Calculated properties

formula; space group; theory; Debye temperature from elastic constants [K]; observed
VCr2InB4 (vanadium chromium indium boride); Pmmm; r2SCAN meta-GGA; 646.2; -
tetragonal zircon BVO; -; r2SCAN meta-GGA; 339.1; -
Cu2SnS3 (dicopper tin trisulfide); Immm; DFT (PBEsol); 337.8; Cu2SnS3 (phase not stated): Debye temperature 214 K
CoTiN2 (cobalt titanium nitride); P3m1; DFT (PBEsol); 649.2; -